1. otherwise H-terminated Si(110), band of the bend of SiH bonded to Ge and two Si (mixed with the bend of SiH bonded to three Si; 2 modes per cell) at the reacting site after the step Cl* + H* → HCl(g) (at two bonded surface atoms (Si-Cl and Ge-H)), A_cell = 1.3 nm²: rev-vdW-DF2 (remark: the product may have lower forms) harmonic wavenumber (intensity-weighted mean) 591 cm-1
2. wurtzite GaN (#186), Fe substituting for Ga neighboring P substituting for N, charge +1, C3v symmetry, local vibrational mode: the highest of 2, mainly a stretch of Fe-P, in a phonon gap: PBEsol at r2SCAN's lattice (remark: its lab check passed, but had no case like this) harmonic wavenumber 435 cm-1
3. monoclinic HfO2 (P21/c), interstitial C, charge +1, C1 symmetry, local vibrational mode: the highest of 2: PBEsol at r2SCAN's lattice (remark: its lab check passed, but had no case like this) harmonic wavenumber 1009 cm-1
4. beta-Si3N4 (P63/m), C on Si's site next to P on Si's site, charge +1, Cs symmetry, local vibrational mode: the 3rd highest of 5: RPBE at r2SCAN's lattice harmonic wavenumber 1201 cm-1
5. amorphous SiO2 surface carrying 4.1 × 10¹⁴ OH/cm², band of the skeletal bend at CH bonded to two C and Hf (mixed with the bend of CH bonded to two C and Hf; skeletal bend at Hf bonded to five C, N and two O; 2 modes per cell) at the reacting site after the step O-H* + O-Hf(C5H5)(NMe2)2* → (O)2Hf(C5H5)(NMe2)* + HNMe2 (earlier: HfCp(NMe2)3 binds at O-H and loses NMe2 as HNMe2), A_cell = 1.5 nm²: rev-vdW-DF2 (remark: such values missed their lab check in r2SCAN+rVV10; one small patch, and a learned potential made the glass; the product may have lower forms) harmonic wavenumber (intensity-weighted mean) 833 cm-1
6. AlN(10-10) fully covered with Al–NH2 and N–H groups (one adsorbate per top-layer Al or N), band of the symmetric N-H stretch of weakly hydrogen-bonded NH2 bonded to Al (3 modes per cell) at the reacting site before the step N-H* + Hf(NEtMe)4 → N-Hf(NEtMe)3* + HNEtMe, A_cell = 0.9 nm²: rev-vdW-DF2 harmonic wavenumber (intensity-weighted mean) 3331 cm-1
7. rutile GeO2 (#136), Ga substituting for Ge neighboring a H interstitial, charge 0, C1 symmetry, local vibrational mode: the 3rd highest of 3, a bend or wag of H across its bond to O: r2SCAN meta-GGA (remark: may lie within the host's longitudinal optical band) harmonic wavenumber 876 cm-1
8. cubic diamond (C), H interstitial, charge +1, C1 but nearly C2 symmetry, local vibrational mode: the 2nd highest of 2: PBEsol at r2SCAN's lattice harmonic wavenumber (96-site cell, one k-point) 1958 cm-1
9. gaseous SiOI, name: iodooxosilicon: ωB97X-D3(BJ) harmonic wavenumber (mode 1 of 3 in ascending order) 180 cm-1, harmonic wavenumber (mode 2 of 3 in ascending order) 348 cm-1, harmonic wavenumber (mode 3 of 3 in ascending order) 1224 cm-1
10. sinoite (Si2N2O), N-on-O antisite neighboring a H interstitial, charge 0, Cs symmetry, local vibrational mode: the 2nd highest of 2, a bend or wag of H across its bond to N: PBEsol at r2SCAN's lattice (remark: may lie within the host's longitudinal optical band) harmonic wavenumber 1192 cm-1
11. 4H-SiC(0001), with one OH on each top Si atom, gain peak (mostly the antisymmetric deformation of CH3 bonded to Si; the higher in wavenumber of 2 such) in the infrared difference spectrum (after less before, reacting groups only, field normal to the surface, 20 cm-1 line width) of the step O-H* + SiMe3(NMe2) → O-SiMe3* + HNMe2, 1.0 nm² cell: r2SCAN+rVV10 (remark: an idealized termination; the product may have lower forms) harmonic wavenumber 1480 cm-1
12. Cu2O (#224), N substituting for O neighboring N substituting for O, charge -1, D2d symmetry, local vibrational mode: the 2nd highest of 3, 2-fold degenerate: PBEsol at r2SCAN's lattice (remark: its lab check passed, but had no case like this) harmonic wavenumber 698 cm-1